Computed values

formula & case & method & remark & result \\
\hline
amorphous HfO$_{2}$ surface at a coverage of 6.7 F atoms per nm² & F atom (bonded to Cl; F-Cl 1.70 Å) of intact adsorbed ClF3, areal coverage of 0.84 per square nanometer & r2SCAN on r2SCAN+rVV10 geometries & one small patch, and a learned potential made the glass; the surface is metastable, as it has a lower form; partly dissociated, with a bond stretched by over 18%; at best metastable, as a reacted form is lower & net Bader charge of the fluorine atom in the ground state -0.42 e \\
bixbyite In$_{2}$O$_{3}$ & Ti$_\text{In}$-O$_\text{i}$ pair, charge +2, spin 1/2, on the In site with 6 O at a mean 2.19 Å, about C1 symmetry, nucleus: O with 1 O at 1.31 Å, 1 Ti at 2.09 Å and 1 In at 2.29 Å, 1.31 Å from the atom with the most spin & r2SCAN on HSE06 geometries & - & oxygen-17 quadrupole coupling constant (QCC) -13.9 MHz; spin density integrated over the atom's Voronoi cell 0.389 electrons \\
α-GaN & Sc$_\text{Ga}$-N$_\text{i}$ pair, charge +1, spin 1, about Cs symmetry, nucleus: Ga with 4 N at 1.90 to 1.98 Å, 2.71 Å from the atom with the most spin, mean of 2 alike & hybrid DFT (HSE06) & the isotropic part lacks core polarization & gallium-69 hyperfine parameter along the principal axis of weakest coupling 43.7 MHz; intermediate-magnitude principal value of the ⁶⁹Ga hyperfine tensor 43.9 MHz; ⁶⁹Ga principal hyperfine coupling constant (largest in magnitude) 78.6 MHz \\
bare InP(111)A(2×2) slab & reaction GaCl3(g) → GaCl2* + Cl* (dissociative adsorption; GaCl2 goes to the P atom and Cl to the In atom) at two bonded surface atoms (bare In and bare P), 1.80 nm² surface cell & ωB97M-V//r2SCAN+rVV10 & r2SCAN+rVV10 missed its lab check on barriers & activation barrier relative to the adsorbed state 0.20 eV; ΔE$_{TS}$ with reactants at infinite separation as reference -2.00 eV \\
bare Ag(111) surface & ordered monolayer of the phosphonic acid C11H23O3P (R-PO(OH)2 → RPO3H* + ½ H2, R = undec-10-enyl), molecular coverage 3.47 nm⁻², 1 per periodic cell & rev-vdW-DF2 & this kind of calculation missed its lab check & molecular layer thickness, taken as the vertical distance from the uncoated surface's top atom to the layer's top atom, H not counted 11.6 Å \\
glassy Ga$_{2}$O$_{3}$ & Ga atom (bonded to 5 O; 3.90 Å from the defect) at an O vacancy with one H 2.6 Å away (charge -1; as H on metal; the missing O was bonded to 4 Ga; the metals nearest to the vacant site are Ga at 1.5 Å, Ga at 1.8 Å, Ga at 2.3 Å, Ga at 2.3 Å and Ga at 3.3 Å) & DFT (r2SCAN) & such values missed their lab check; a learned potential made the glass; metals trap two of the electrons & ⁷¹Ga quadrupole coupling constant (C_Q) 17.5 MHz; η$_{Q}$ 0.59 \\
near-interface regular Al–O bond, a-Al$_{2}$O$_{3}$ on a-SiO$_{2}$ & 0.1 Å into the amorphous Al2O3 from interface 2, total charge 0, reaction: Al-O + H2 → Al-H + H-O & HISS & one path at one site in one model; the bonds that change differ from those named; not checked against measurements & initial-state energy relative to the isolated neutral site and gas-phase H$_{2}$ 0.55 eV; energy change from the isolated neutral site and gaseous H$_{2}$ to the final state 1.43 eV \\
amorphous In-Ga-Zn oxide (In:Ga:Zn = 1:2:1) & O atom (of a hydroxyl; neighbours Ga at 1.88 Å (which has 4 O), In at 2.11 Å (4 O); H at 1.005 Å; 1.0 Å from the defect) at interstitial H (charge +1; as a hydroxyl; nearest metals Ga at 2.4 Å, Ga at 2.5 Å, In at 2.6 Å, Ga at 2.7 Å and In at 3.0 Å) & HSE06 on r2SCAN geometries & such values missed their lab check; a learned potential made the glass & ¹⁷O C_Q 5.42 MHz; η$_{Q}$ 0.51 \\